r2SCAN+rVV10 on rescaled rev-vdW-DF2 geometries run on Si/Ti-terminated TiSi(210) with one Ti atom 0.4 Å below the surface replaced by Ga, axes b < c < a (remark: the same calculation in rev-vdW-DF2 missed its lab check on pure metals) finished: substitution energy (Ga taken from gaseous GaH3 minus 3/2 H2, Ti returned to solid Ti) = 0.15 eV, segregation energy (from the like site 5.1 Å deep, negative if this site is favored) = -2.11 eV
PBE0-D3(BJ)/SMD//B3LYP-D4 run on hydrolysis of the Zr–O bond in the ZrO2 cluster model Zr(OH)3-OZr(OH)3 by H2O in aqueous solution, 4 further explicit waters, in pure water, hydrolysis (remark: this method missed its lab check; the metal has fewer neighbors than in many solids, so may react far more easily than its film; the metal may hold too few waters; ωB97M-V's barriers on metals are below measured ones; forms with a further bridge, which can be much lower, were left out) finished: Gibbs energy barrier at 25 °C (largest rise from the reactants or any minimum reached first) = 44.9 kJ/mol, log10 of the Eyring rate per bond in s⁻¹ (25 °C, in pure water) = 4.9
r2SCAN meta-GGA run on trinickel silicide (Pm-3m), Br bound to the Ni vacancy, Br next to 11 Ni and 1 Si, one Si atom moved from its own site to a site of Ni (remark: not checked against measurements; the small cell strains the interstitial, raising its energy) finished: binding energy of interstitial Br to the vacancy (positive if they attract, without zero-point energy) = 4.55 eV, binding energy of interstitial Br to the vacancy (positive if they attract, with zero-point energy) = 4.55 eV
r2SCAN+rVV10 run on amorphous Si2N2O surface bearing 1.7 NH2 groups, 3.4 OH groups and 3.4 NH groups per square nanometer, etch step (*O)Si(OH)3 + H2O(g) → *OH + Si(OH)4(g) (H2O breaking the last Si-O back bond, with a neighbouring group of the surface as the proton's relay; once the site has reacted with 2 H2O), at the Si that starts bonded to O at 1.62, O at 1.63, O at 1.63 and O at 1.68 Å, whose 1.68 Å bond breaks, 1.18 nm² cell (remark: one patch of a glass that a learned potential made; one site of one small amorphous model; the saddle covers only a later part of the step; the surface is metastable, as it has a lower form) finished: change in the cell's outward dipole (at the transition state, from the surface before the step) = 0.32 e Å, Hirshfeld charge of the reacting Si atom (at the transition state) = 0.54 e, Hirshfeld charge of the reacting N atom (at the transition state) = -0.30 e
r2SCAN meta-GGA run on Pd2Al3 (P-3m1), D513 structure, in tension along [2-1-10], other stresses relaxed (remark: this method missed its lab check; in r2SCAN an instability sets in before the peak) finished: ideal tensile strength (first peak of the true stress) = 21.3 GPa, ratio of the ideal strength to the Young's modulus = 0.112
HSE06 hybrid DFT run on c-boron nitride, C_N-C_N associate, in its lowest form at each charge (remark: not checked against measurements) finished: transition level above valence band (0/-1) = 1.69 eV, pressure coefficient of the transition level's height above the valence band (0/-1) = 3 meV/GPa, pressure coefficient of the transition level's depth below the conduction band (0/-1) = 1 meV/GPa
DFT-LDA run on Co solute at the Σ9 (114)[1-10] STGB in fcc Ir, substituting for Ir, 3.19 solute atoms per nm² (remark: a lower structure may exist) finished: magnetic moment of the Co solute = 1.04 μB
r2SCAN meta-GGA run on non-crystalline Ga2O3, O atom (bonded to 4 Ga; to 3 Ga without the defect; 2.85 Å from the defect) at interstitial H (charge -1; as a hydroxyl; nearest metals Ga at 2.4 Å, Ga at 2.5 Å, Ga at 2.7 Å, Ga at 2.7 Å and Ga at 2.8 Å) (remark: not checked against measurements; a learned potential made the glass; metals trap two of the electrons; without the cell's charged background, about 0.2 eV higher per unit of positive charge; with the core hole its sign may differ) finished: initial-state O 1s binding-energy shift (relative to its element's mean in the defect-free film) = -0.01 eV, initial-state O 1s binding-energy shift (relative to the same atom without the defect) = 0.07 eV